Within rev-vdW-DF2//r²SCAN+rVV10, the reaction Al-N-H* + Si2Cl6 → Al-N-Si(SiCl3)Cl2* + HCl (next cycle's ligand exchange; following N-H* + AlMe3 → N-AlMe2* + CH4 and then N-AlMe2* + NH3 → N-AlMe(NH2)* + CH4 and then N-AlMe(NH2)* + NH3 → N-Al(NH2)2* + CH4; the grafted Al is bonded to one N and two NH2 of the surface; SiCl3 = trichlorosilyl) on β-Si3N4(0001) (NH2: 6.0/nm², NH: 6.0/nm²) (lateral cell size 1.50 nm²) (remark: not checked against measurements) is found to have an adsorption energy before reaction (negative if bound) of -1.66 eV, a reaction energy (from the separated reactants to the separated products) of -0.43 eV, a reaction energy (from the separated reactants to the separated products, at the best site found) of -0.87 eV, a reaction energy (from the separated reactants to the adsorbed products, before desorption) of -1.34 eV and a desorption energy of the gaseous product of 0.91 eV. The reaction O-Al(OH)(OiPr)* + H2O → O-Al(OH)2* + iPrOH (co-reactant's ligand exchange; following O-H* + AlMe2(OiPr) → O-AlMe(OiPr)* + CH4 and then O-AlMe(OiPr)* + H2O → O-Al(OH)(OiPr)* + CH4; the grafted Al is bonded to one O and one OH of the surface) on OH-terminated α-cristobalite SiO2(101) with 4.9 OH nm⁻² as single silanols (lateral cell size 1.63 nm²) was studied in HSE06-D3(BJ)//r²SCAN+rVV10 with a CCSD(T) cluster correction (remark: not checked against measurements), where its adsorption energy before reaction (negative if bound) equals -0.88 eV, its reaction energy (from the separated reactants to the separated products) equals 0.19 eV, its reaction energy (from the separated reactants to the adsorbed products, before desorption) equals -0.69 eV and its desorption energy of the gaseous product equals 0.88 eV. Within rev-vdW-DF2//r²SCAN+rVV10, the reaction SiH3CH3(g) → SiH2CH3* + H* (dissociative adsorption) at the two atoms of one dimer (bare Ge and bare Ge) on biaxially strained (−1.5%) clean Ge(001)-(2×1) (lateral cell area of 2.48 nm²) (remark: not checked against measurements) is found to have an adsorption energy before reaction (negative if bound) of -0.40 eV and a reaction energy (from the separated reactants to the product) of -1.20 eV. The etch step (*Si)(*SiH)2Si(CH3) + H2O(g) → (*Si)(*SiH)Si(CH3)(OH) + *SiH2 (H2O breaking the Si-Si chain bond) on Si(110), with one H on each top Si atom (1.25 nm² cell) was studied in HSE06-D3(BJ)//r²SCAN+rVV10 with a ωB97M-V cluster correction (remark: not checked against measurements), where its adsorption energy before reaction (negative if bound) equals -0.16 eV and its reaction energy (from the separated reactants to the product) equals 0.59 eV.